Relaxed structures from a DFT study of interstitial H near the interface of Al2O3 on In-terminated InP(001)

They can include metastable forms and reference structures, such as a clean host or a free molecule. Learned potentials proposed many of the starting structures, and made any amorphous part.

A periodic cell (Al58H3In56O98P48, net moment 1 μB), relaxed in HSE06:
263
Lattice="11.8136 0 0 0 11.8136 0 0.3338 0.4991 31.6408" pbc="T T T"
In 6.429 5.714 0.011
In 0.516 0.132 0.073
O 7.873 10.82 0.105
In 8.979 3.063 0.15
In 2.745 3.321 0.238
In 11.486 6.314 0.172
In 6.074 0.026 0.437
In 8.921 9.225 0.909
In 2.934 9.09 0.983
P 4.517 4.748 1.569
P 7.417 1.771 1.705
P 10.287 4.651 1.699
P 1.54 1.712 1.825
P 1.357 7.419 1.846
P 7.316 7.48 1.775
P 10.64 10.775 1.864
P 4.547 10.632 2.041
In 5.902 3.268 3.15
In 8.968 0.306 3.209
In 11.82 3.199 3.187
In 3.059 6.078 3.222
In 8.847 6.091 3.259
In 0.045 9.113 3.32
In 2.975 0.33 3.386
In 5.976 8.988 3.369
P 4.537 1.78 4.746
P 1.54 4.626 4.688
P 7.381 4.64 4.743
P 10.36 7.584 4.718
P 7.498 10.572 4.687
P 10.368 1.777 4.75
P 4.421 7.585 4.785
P 1.55 10.564 4.795
In 5.998 0.229 6.173
In 11.842 0.255 6.196
In 3.002 3.194 6.216
In 8.883 3.205 6.23
In 0.07 6.128 6.169
In 5.943 6.128 6.23
In 8.924 9.092 6.202
In 3.003 9.101 6.271
P 1.525 1.712 7.682
P 7.434 1.702 7.699
P 4.467 4.662 7.705
P 10.393 4.678 7.675
P 1.511 7.606 7.694
P 7.429 7.629 7.677
P 4.509 10.591 7.686
P 10.386 10.575 7.68
In 8.921 6.159 9.146
In 3.006 0.239 9.156
In 8.918 0.229 9.167
In 5.954 3.187 9.164
In 11.859 3.19 9.154
In 2.997 6.14 9.167
In 5.96 9.1 9.166
In 11.85 9.095 9.157
P 4.472 1.721 10.636
P 10.399 1.705 10.641
P 1.504 4.684 10.636
P 7.443 4.683 10.62
P 4.491 7.601 10.636
P 10.392 7.615 10.647
P 1.507 10.581 10.626
P 7.44 10.567 10.643
In 11.858 0.228 12.146
In 5.98 0.264 12.097
In 2.983 3.208 12.087
In 8.93 3.215 12.086
In 5.984 6.146 12.131
In 11.857 6.144 12.147
In 2.966 9.064 12.059
In 8.905 9.078 12.114
P 4.461 10.547 13.468
P 1.499 1.777 13.584
P 7.456 1.767 13.559
P 10.393 4.649 13.623
P 4.479 4.654 13.571
P 1.514 7.64 13.619
P 7.488 7.586 13.634
P 10.347 10.554 13.606
In 3.03 0.246 14.907
In 3 6.114 15.036
In 5.982 9.17 14.957
In 8.906 0.29 15.052
In 5.937 3.177 15.062
In 11.764 9.038 15.109
In 11.837 3.197 15.161
In 8.95 6.079 15.162
P 4.632 1.475 16.445
P 4.602 7.583 16.425
P 1.407 10.742 16.368
P 7.275 10.762 16.456
P 10.391 1.654 16.634
P 7.421 4.579 16.625
P 1.563 4.694 16.583
P 10.489 7.454 16.722
In 2.954 9.104 17.434
In 8.801 9.106 17.527
In 3.032 2.926 17.656
In 6.305 6.427 17.957
In 0.301 0.444 18.161
In 8.813 2.971 18.151
O 1.478 7.942 18.354
In 6.031 0.337 18.453
In 0.478 6.153 18.458
O 7.277 8.102 18.583
O 1.485 2.027 18.774
O 7.748 1.393 19.141
O 4.406 3.302 19.158
H 9.575 4.033 19.279
O 2.683 10.116 19.294
O 8.613 10.213 19.345
O 3.33 5.965 19.675
Al 1.304 8.987 19.743
O 4.303 0.664 19.75
O 5.625 10.244 19.804
O 0.657 4.58 19.904
Al 7.122 9.279 19.91
Al 4.552 4.803 20.005
O 6.025 5.81 19.953
O 11.418 9.338 20.005
O 11.497 11.785 20.073
Al 1.087 2.905 20.239
Al 10.078 10.638 20.321
Al 3.959 10.829 20.317
O 11.69 6.926 20.614
Al 4.347 2.213 20.745
Al 7.925 1.407 20.955
O 11.375 2.453 21.009
O 6.214 2.165 21.123
Al 3.036 6.78 21.15
O 2.233 8.306 21.096
O 2.559 2.913 21.228
O 9.49 0.432 21.328
Al 0.39 5.478 21.391
O 7.125 8.205 21.368
Al 6.156 6.692 21.527
Al 10.937 8.32 21.493
O 4.71 3.995 21.589
O 9.534 9.518 21.591
O 8.495 3.043 21.695
Al 11.335 0.78 21.786
O 3.119 10.639 21.964
Al 10.218 3.238 22.136
Al 6.654 3.654 22.124
O 2.054 5.623 22.132
O 4.496 6.88 22.132
O 7.27 11.95 22.142
O 4.239 1.144 22.339
O 10.872 4.872 22.4
O 1.197 0.893 22.546
O 6.874 5.421 22.545
Al 3.016 4.056 22.591
O 9.826 7.368 22.628
Al 2.12 9.238 22.617
Al 8.435 8.548 22.67
O 0.304 9.03 22.68
Al 5.911 1.05 22.815
Al 8.915 11.508 23.006
Al 2.81 12.117 22.99
H 5.464 9.809 23.073
O 10.81 11.442 23.19
O 10.925 2.29 23.456
O 6.453 2.654 23.569
Al 10.192 6.007 23.651
O 1.565 3.704 23.767
O 2.847 8.083 23.775
O 8.504 9.965 23.844
O 4.098 4.73 23.872
Al 0.978 2.021 23.953
Al 3.777 6.544 23.974
O 7.566 7.694 24.018
Al 11.731 10.203 23.97
O 8.779 1.094 24.16
Al 7.168 6.006 24.244
O 1.748 10.311 24.223
O 8.872 5.186 24.45
O 2.741 1.204 24.541
O 6.103 0.421 24.592
O 11.665 6.341 24.598
Al 7.277 1.724 24.796
Al 1.132 5.088 24.866
O 5.272 6.837 24.858
Al 10.229 1.642 25.114
Al 2.361 8.952 25.238
Al 8.14 8.949 25.284
O 12.014 1.422 25.417
Al 4.981 4.538 25.389
O 6.72 4.75 25.413
O 2.566 5.939 25.382
O 10.958 9.559 25.411
O 6.329 9.565 25.598
O 9.406 7.584 25.754
Al 8.453 4.129 25.907
Al 11.321 7.756 25.872
O 10.154 3.323 25.989
Al 3.646 1.384 26.061
O 4.558 2.954 26.133
Al 5.373 8.159 26.052
Al 6.046 11.242 26.069
O 7.776 2.492 26.238
O 1.206 8.305 26.373
O 3.692 8.741 26.351
O 9.689 0.469 26.503
O 0.996 4.278 26.452
O 4.535 11.816 26.75
O 8.56 9.723 26.887
Al 10.235 10.519 26.883
Al 0.712 0.974 27
O 4.459 5.316 27.007
Al 2.578 5.082 27.14
Al 11.373 3.591 27.247
O 11.058 6.537 27.205
Al 9.294 6.645 27.239
O 6.528 7.451 27.247
O 12.027 11.174 27.242
O 2.353 1.429 27.308
O 8.601 5.055 27.443
O 6.901 12.088 27.419
Al 8.387 1.296 27.6
Al 2.565 8.082 27.739
Al 4.77 3.641 27.892
O 11.508 1.997 28.051
O 1.896 6.424 28.106
Al 7.639 8.865 28.247
Al 5.52 6.323 28.262
O 3.032 3.788 28.363
O 10.789 9.429 28.42
O 4.126 7.545 28.528
Al 5.357 12.175 28.54
O 4.85 2.077 28.633
O 6.118 4.626 28.641
Al 12.058 6.135 28.562
O 6.074 9.679 28.632
O 8.817 7.479 28.66
O 8.519 2.689 28.754
O 11.652 4.431 28.824
O 1.976 9.527 28.844
Al 0.385 10.369 28.772
Al 3.033 1.921 28.937
Al 7.844 4.262 28.914
O 9.188 12.145 29.054
O 3.663 11.945 29.334
Al 10.646 1.225 29.425
Al 5.149 8.548 29.561
Al 9.99 8.407 29.673
O 8.462 9.553 29.747
O 11.456 7.112 29.817
O 6.076 7.08 29.938
O 11.777 11.712 29.904
Al 3.003 10.5 29.959
Al 8.017 11.212 29.988
O 6.421 12.034 30.028
O 1.712 2.146 30.145
Al 0.551 3.494 30.18
O 8.086 4.83 30.628
O 10.884 2.496 30.726
O 4.145 9.365 30.703
H 4.254 3.046 30.854
O 1.267 4.731 31.207
O 10.353 8.447 31.426
O 2.105 10.836 31.424

A periodic cell (Al58H3In56O98P48, charge -1), relaxed in HSE06:
263
Lattice="11.8136 0 0 0 11.8136 0 0.3338 0.4991 31.6408" pbc="T T T"
In 6.434 5.728 0.006
In 0.546 0.142 0.072
In 8.977 3.061 0.126
O 7.899 10.834 0.102
In 2.748 3.34 0.242
In 11.498 6.305 0.159
In 6.097 0.012 0.484
In 8.932 9.233 0.89
In 2.951 9.079 0.978
P 4.527 4.761 1.578
P 7.434 1.78 1.715
P 10.285 4.65 1.69
P 1.554 1.722 1.831
P 1.364 7.416 1.843
P 7.326 7.491 1.773
P 10.653 10.778 1.858
P 4.55 10.621 2.063
In 8.983 0.306 3.207
In 11.818 3.203 3.182
In 5.909 3.275 3.15
In 3.063 6.081 3.227
In 8.854 6.093 3.251
In 0.052 9.112 3.311
In 2.98 0.33 3.393
In 5.985 8.98 3.379
P 4.544 1.783 4.746
P 1.541 4.626 4.686
P 7.388 4.646 4.743
P 10.366 7.585 4.713
P 7.506 10.574 4.685
P 10.375 1.779 4.752
P 4.424 7.584 4.793
P 1.55 10.564 4.795
In 6.002 0.227 6.171
In 11.844 0.253 6.199
In 3.002 3.192 6.215
In 8.884 3.205 6.229
In 0.071 6.127 6.167
In 5.945 6.124 6.235
In 8.929 9.089 6.2
In 3.003 9.102 6.273
P 1.526 1.71 7.68
P 7.434 1.701 7.696
P 4.465 4.658 7.703
P 10.393 4.677 7.671
P 1.51 7.605 7.691
P 7.43 7.629 7.675
P 4.51 10.592 7.682
P 10.386 10.572 7.679
In 8.919 6.156 9.146
In 3.005 0.236 9.157
In 8.914 0.226 9.168
In 5.951 3.183 9.165
In 11.856 3.187 9.153
In 2.993 6.137 9.166
In 5.958 9.098 9.165
In 11.847 9.091 9.159
P 4.468 1.718 10.634
P 10.394 1.703 10.635
P 1.499 4.682 10.63
P 7.44 4.679 10.613
P 4.487 7.598 10.628
P 10.387 7.611 10.643
P 1.504 10.579 10.62
P 7.434 10.565 10.638
In 11.851 0.225 12.146
In 5.975 0.26 12.102
In 2.976 3.204 12.087
In 8.922 3.209 12.088
In 5.979 6.141 12.128
In 2.96 9.058 12.058
In 8.897 9.073 12.114
In 11.85 6.136 12.15
P 4.453 10.54 13.461
P 1.486 1.778 13.576
P 7.449 1.764 13.556
P 4.476 4.649 13.559
P 10.383 4.642 13.62
P 1.505 7.636 13.61
P 7.485 7.575 13.626
P 10.337 10.553 13.593
In 3.021 0.248 14.902
In 2.991 6.104 15.027
In 5.981 9.162 14.95
In 8.902 0.287 15.057
In 5.924 3.172 15.068
In 11.745 9.03 15.106
In 11.819 3.188 15.172
In 8.943 6.069 15.174
P 1.379 10.748 16.342
P 4.632 1.458 16.431
P 4.593 7.574 16.403
P 7.28 10.743 16.444
P 10.376 1.647 16.643
P 7.421 4.557 16.627
P 1.557 4.685 16.568
P 10.491 7.441 16.715
In 2.939 9.104 17.388
In 8.809 9.093 17.538
In 3.01 2.895 17.639
In 6.295 6.41 17.943
In 0.273 0.416 18.187
In 8.786 2.925 18.204
O 1.453 7.964 18.313
In 6.065 0.311 18.465
In 0.538 6.143 18.483
O 7.269 8.085 18.564
O 1.449 2.017 18.745
O 7.81 1.289 19.141
O 4.364 3.343 19.107
O 2.671 10.131 19.217
H 9.526 4.024 19.304
O 8.593 10.191 19.342
O 4.329 0.677 19.685
O 3.254 5.977 19.658
Al 1.3 9.013 19.711
O 5.612 10.231 19.771
O 0.604 4.561 19.887
O 5.962 5.841 19.925
Al 7.103 9.255 19.9
Al 4.494 4.823 19.984
O 11.412 9.344 19.983
O 11.468 11.788 20.103
Al 1.066 2.891 20.224
Al 10.04 10.656 20.346
Al 3.936 10.85 20.259
O 11.684 6.909 20.6
Al 4.414 2.24 20.701
O 6.266 2.373 20.866
Al 7.834 1.427 21.005
O 11.369 2.422 21.007
O 2.215 8.309 21.056
O 2.523 2.953 21.183
Al 3.002 6.782 21.151
O 9.413 0.392 21.35
Al 0.375 5.457 21.386
O 7.107 8.189 21.364
Al 6.134 6.671 21.517
Al 10.943 8.314 21.473
O 4.657 4.037 21.571
O 9.527 9.476 21.566
O 8.501 3.009 21.779
O 3.059 10.643 21.833
Al 11.386 0.777 21.85
Al 6.579 3.607 22.125
O 2.029 5.625 22.134
O 4.474 6.87 22.116
O 4.244 1.278 22.241
Al 10.223 3.201 22.153
O 7.143 12.007 22.213
O 10.871 4.847 22.407
O 6.846 5.398 22.54
O 1.275 0.835 22.591
Al 3.016 4.037 22.565
O 9.834 7.356 22.622
Al 2.127 9.261 22.574
Al 8.437 8.537 22.656
O 0.307 9.028 22.661
Al 8.875 11.544 23.015
Al 2.987 12.051 23.044
Al 5.679 0.709 23.123
O 10.8 11.433 23.192
O 10.994 2.254 23.441
O 6.326 2.555 23.537
Al 10.2 5.997 23.64
O 2.857 8.085 23.736
H 4.474 11.289 23.69
O 1.585 3.701 23.765
O 8.494 9.976 23.82
O 4.094 4.722 23.874
Al 11.752 10.207 23.948
Al 1.087 1.986 23.965
Al 3.787 6.541 23.954
O 7.58 7.694 24.015
O 8.832 1.155 24.134
Al 7.157 6.005 24.226
O 1.76 10.305 24.203
O 8.876 5.204 24.458
O 2.783 1.262 24.572
O 11.671 6.34 24.593
Al 7.331 1.795 24.738
O 6.298 0.415 24.811
Al 1.151 5.089 24.842
O 5.293 6.845 24.826
Al 10.281 1.657 25.096
Al 2.388 8.953 25.201
Al 8.148 8.966 25.269
O 12.056 1.447 25.431
Al 4.992 4.492 25.368
O 6.726 4.73 25.388
O 2.571 5.961 25.371
O 10.976 9.574 25.401
O 6.363 9.563 25.634
O 9.418 7.613 25.752
Al 8.475 4.145 25.905
Al 11.339 7.768 25.85
O 10.183 3.341 25.982
Al 5.395 8.156 26.024
Al 3.682 1.366 26.093
O 7.805 2.509 26.231
O 4.585 2.94 26.17
Al 6.125 11.22 26.218
O 3.712 8.734 26.33
O 1.018 4.298 26.445
O 1.228 8.322 26.353
O 9.712 0.489 26.502
O 4.592 11.834 26.842
O 8.578 9.751 26.88
Al 10.258 10.537 26.863
Al 0.744 0.988 27.006
O 4.471 5.318 26.987
Al 2.592 5.102 27.119
Al 11.404 3.602 27.235
O 11.069 6.56 27.196
Al 9.305 6.668 27.226
O 6.538 7.449 27.241
O 12.045 11.19 27.238
O 2.383 1.423 27.341
O 8.609 5.08 27.437
Al 8.416 1.329 27.601
O 6.951 12.09 27.568
Al 2.583 8.097 27.709
Al 4.776 3.66 27.898
O 11.542 2.015 28.059
O 1.912 6.442 28.093
Al 5.523 6.335 28.245
Al 7.659 8.883 28.237
O 3.035 3.812 28.366
O 10.81 9.446 28.419
Al 12.074 6.155 28.543
O 4.135 7.555 28.523
O 6.124 4.649 28.643
O 6.093 9.682 28.628
Al 5.367 12.227 28.602
O 4.862 2.122 28.694
O 8.832 7.499 28.654
O 8.531 2.722 28.76
O 11.668 4.452 28.817
O 2.003 9.547 28.834
Al 0.41 10.38 28.761
Al 7.85 4.291 28.904
Al 3.044 1.95 28.959
O 9.221 12.184 29.08
Al 10.688 1.236 29.429
O 3.67 11.984 29.392
Al 5.16 8.557 29.55
Al 10.005 8.425 29.663
O 8.48 9.581 29.739
O 11.478 7.126 29.808
O 6.08 7.09 29.94
O 11.82 11.725 29.903
Al 3.016 10.516 29.964
Al 8.022 11.244 29.972
O 6.411 12.039 30.092
O 1.726 2.177 30.169
Al 0.56 3.52 30.175
O 8.092 4.85 30.627
O 10.903 2.514 30.727
O 4.162 9.376 30.7
H 4.266 3.088 30.861
O 1.268 4.755 31.216
O 10.357 8.441 31.421
O 2.113 10.827 31.436

A periodic cell (Al58H3In56O98P48, charge -1), relaxed in HSE06:
263
Lattice="11.8136 0 0 0 11.8136 0 0.3338 0.4991 31.6408" pbc="T T T"
In 0.413 0.141 0.024
In 6.432 5.631 0.048
O 7.538 10.588 0.012
In 8.977 3.054 0.222
In 2.681 3.251 0.234
In 11.579 6.207 0.184
In 5.976 0.058 0.357
In 8.825 9.129 0.649
In 2.889 9.136 0.947
P 4.474 4.681 1.561
P 7.378 1.721 1.691
P 10.289 4.63 1.744
P 10.511 10.698 1.736
P 1.467 1.665 1.82
P 1.379 7.415 1.835
P 7.297 7.426 1.759
P 4.503 10.657 2.033
In 5.866 3.217 3.145
In 8.926 0.234 3.168
In 11.786 3.155 3.212
In 3.056 6.06 3.211
In 11.775 9.095 3.231
In 8.823 6.073 3.258
In 5.946 8.972 3.302
In 2.916 0.301 3.385
P 4.487 1.748 4.747
P 10.316 1.714 4.735
P 1.519 4.607 4.679
P 7.347 4.607 4.731
P 10.333 7.57 4.705
P 7.453 10.535 4.673
P 4.41 7.574 4.765
P 1.47 10.523 4.758
In 5.956 0.194 6.159
In 11.799 0.217 6.189
In 2.968 3.176 6.215
In 8.845 3.164 6.211
In 5.915 6.104 6.215
In 11.853 6.106 6.151
In 2.951 9.074 6.23
In 8.888 9.066 6.188
P 1.486 1.683 7.671
P 7.394 1.669 7.691
P 4.437 4.643 7.701
P 10.358 4.647 7.654
P 1.479 7.582 7.683
P 7.398 7.602 7.671
P 10.345 10.544 7.681
P 4.459 10.557 7.666
In 2.971 0.213 9.146
In 11.823 3.166 9.144
In 8.891 6.129 9.136
In 8.88 0.204 9.165
In 5.923 3.163 9.158
In 2.963 6.12 9.161
In 5.92 9.075 9.152
In 11.818 9.067 9.152
P 4.438 1.696 10.63
P 10.364 1.683 10.636
P 1.468 4.661 10.63
P 7.413 4.657 10.617
P 4.456 7.58 10.632
P 10.361 7.585 10.642
P 7.399 10.542 10.636
P 1.474 10.557 10.622
In 5.948 0.244 12.1
In 11.826 0.207 12.145
In 2.951 3.185 12.084
In 8.901 3.193 12.091
In 5.951 6.123 12.128
In 2.935 9.044 12.063
In 8.873 9.056 12.106
In 11.826 6.119 12.152
P 4.429 10.529 13.472
P 7.428 1.746 13.563
P 1.467 1.756 13.582
P 4.448 4.63 13.568
P 10.364 4.625 13.632
P 1.484 7.618 13.623
P 7.456 7.566 13.627
P 10.313 10.534 13.599
In 3 12.047 14.917
In 2.969 6.087 15.045
In 5.962 9.157 14.96
In 8.881 0.27 15.065
In 5.908 3.159 15.071
In 11.733 9.024 15.112
In 11.815 3.174 15.178
In 8.912 6.061 15.165
P 4.584 7.561 16.418
P 1.373 10.729 16.369
P 4.606 1.458 16.451
P 7.244 10.751 16.465
P 10.373 1.625 16.65
P 7.388 4.567 16.634
P 1.536 4.675 16.597
P 10.446 7.444 16.717
In 2.926 9.077 17.415
In 8.776 9.106 17.551
In 3.025 2.917 17.684
In 6.279 6.425 17.981
In 0.293 0.425 18.203
In 8.789 2.952 18.163
O 1.438 7.921 18.326
In 5.993 0.33 18.493
In 0.413 6.143 18.464
O 7.253 8.102 18.608
O 1.48 2.013 18.788
O 7.717 1.39 19.154
O 4.407 3.263 19.176
H 9.576 4.037 19.252
O 2.667 10.083 19.26
O 8.595 10.225 19.352
O 4.254 0.649 19.75
O 3.376 5.949 19.658
Al 1.275 8.977 19.714
O 5.609 10.255 19.807
O 0.68 4.568 19.898
Al 7.107 9.289 19.935
Al 4.569 4.763 20.015
O 6.044 5.778 19.967
O 11.386 9.32 19.982
O 11.506 11.77 20.112
Al 1.098 2.893 20.259
Al 10.063 10.653 20.348
Al 3.912 10.815 20.328
O 11.605 6.874 20.566
Al 4.302 2.152 20.807
Al 7.908 1.391 20.976
O 11.378 2.45 21.002
O 6.184 2.123 21.148
Al 3.047 6.767 21.123
O 2.161 8.244 21.06
O 2.57 2.924 21.244
O 9.473 0.429 21.325
Al 0.389 5.469 21.381
O 7.102 8.212 21.392
Al 6.153 6.686 21.534
Al 10.887 8.283 21.456
O 4.726 3.979 21.607
O 9.502 9.491 21.577
O 8.485 3.037 21.685
Al 11.373 0.798 21.851
O 3.064 10.563 21.897
Al 10.218 3.233 22.134
Al 6.632 3.64 22.126
O 2.054 5.629 22.11
O 4.494 6.909 22.12
O 7.26 11.935 22.172
O 4.206 1.04 22.383
O 10.892 4.863 22.416
O 6.888 5.417 22.543
O 1.244 0.861 22.585
Al 3.027 4.076 22.61
O 9.789 7.34 22.616
Al 2.059 9.203 22.575
Al 8.42 8.546 22.691
O 0.243 8.952 22.662
Al 5.883 1.027 22.843
Al 8.898 11.52 23.021
O 10.772 11.43 23.178
Al 2.838 11.879 23.21
O 10.936 2.245 23.419
O 6.452 2.66 23.576
Al 10.245 6.031 23.67
O 1.578 3.722 23.77
O 4.113 4.806 23.847
O 2.875 8.168 23.774
O 8.536 9.957 23.864
Al 11.675 10.169 23.917
Al 1.068 2.003 23.963
Al 3.765 6.623 23.97
O 7.558 7.698 24.056
O 1.627 10.416 24.068
O 8.78 1.111 24.177
Al 7.277 5.981 24.215
O 8.928 5.164 24.432
H 3.842 10.641 24.481
O 6.113 0.452 24.598
O 2.724 1.294 24.586
O 11.741 6.375 24.576
Al 7.28 1.748 24.808
Al 1.17 5.095 24.869
O 5.257 6.812 24.912
Al 10.257 1.644 25.097
Al 2.672 9.337 25.145
Al 8.212 8.953 25.325
O 12.029 1.478 25.431
Al 5 4.739 25.388
O 6.769 4.796 25.427
O 2.609 5.939 25.392
O 10.989 9.573 25.418
O 9.473 7.564 25.711
O 6.416 9.597 25.659
Al 11.536 7.839 25.842
Al 8.488 4.128 25.904
O 10.175 3.329 25.954
Al 5.949 11.263 26.023
Al 3.627 1.529 26.076
O 4.531 3.12 26.133
Al 5.476 8.168 26.056
O 1.416 8.499 26.247
O 7.774 2.505 26.267
O 3.853 8.812 26.375
O 9.71 0.462 26.507
O 1.007 4.335 26.475
O 4.511 11.955 26.785
Al 10.309 10.52 26.903
Al 0.708 1.049 27.026
O 8.668 9.676 26.953
Al 2.628 5.165 27.124
O 4.517 5.451 27.071
Al 11.371 3.625 27.236
Al 9.451 6.641 27.195
O 11.217 6.641 27.172
O 12.061 11.234 27.241
O 2.336 1.566 27.333
O 6.621 7.533 27.328
O 8.736 5.048 27.434
O 6.858 12.082 27.383
Al 8.374 1.233 27.58
Al 2.666 8.209 27.662
Al 4.804 3.772 27.879
O 11.473 2.047 28.073
O 2.003 6.542 28.062
Al 5.586 6.401 28.319
Al 7.858 8.766 28.322
O 3.062 3.917 28.392
O 10.933 9.401 28.412
Al 5.326 0.546 28.49
Al 0.373 6.178 28.531
O 4.85 2.224 28.625
O 6.23 4.675 28.611
O 4.239 7.712 28.565
O 8.697 2.659 28.738
O 9.002 7.4 28.676
O 11.662 4.498 28.805
O 2.054 9.641 28.809
Al 0.439 10.449 28.778
Al 3.029 2.056 28.947
Al 7.952 4.243 28.897
O 6.472 9.723 28.994
O 9.046 12.057 29.047
O 3.659 12.08 29.337
Al 10.444 1.294 29.381
Al 10.201 8.341 29.691
Al 5.276 8.619 29.659
O 11.655 7.135 29.822
O 8.745 9.478 29.852
Al 3.05 10.603 29.937
Al 7.771 11.004 29.853
O 11.683 11.792 29.866
O 6.108 7.081 30.01
O 6.354 12.178 29.958
O 1.701 2.229 30.153
Al 0.484 3.514 30.16
O 8.113 4.778 30.636
O 10.832 2.519 30.73
O 4.22 9.506 30.706
H 4.235 2.988 30.885
O 1.219 4.735 31.221
O 2.07 10.879 31.369
O 10.443 8.279 31.484
